Simulation summary

Formula	Space group	Functional	Result	experiment
tetragonal La4InSnGe4	P4/m, tetragonal	PBE	single-crystal elastic constant C44 40.67 GPa	-
tetragonal PbCaNb2O6	P4/mmm, tetragonal	MACE-MPA-0 (machine-learned potential)	single-crystal elastic constant C44 28.49 GPa; ν_H 0.365; polycrystalline longitudinal elastic wave velocity v_l 6.056 km/s; polycrystalline transverse sound velocity 2.789 km/s; Debye characteristic temperature from elastic data 393.1 K	-
hexagonal ZnTe	P6_3mc, hexagonal	bond-order (force field)	single-crystal elastic constant C44 19.40 GPa; ν_H 0.337; polycrystalline longitudinal elastic wave velocity v_l 3.867 km/s; polycrystalline transverse sound velocity 1.916 km/s; Debye characteristic temperature from elastic data 212.4 K	ZnTe (F-43m): Poisson's ratio = 0.3, longitudinal speed of sound = 3.8 km/s (298 K); ZnTe (cubic, F-43m): Debye temperature = 225 K (single crystal)
rhombohedral Ru2PtNi2Si10	R3m, rhombohedral	PET-OMat-S (machine-learned potential)	single-crystal elastic constant C44 34.24 GPa; ν_H 0.398; polycrystalline longitudinal elastic wave velocity v_l 5.649 km/s; polycrystalline transverse sound velocity 2.324 km/s; Debye characteristic temperature from elastic data 319.5 K	-